DFT results

With SevenNet-l3i5 (machine-learned potential), we obtain for In6AsN5 in P31m, #157 a lowest zone-centre optic mode frequency (negative when imaginary) of 68.05 cm-1.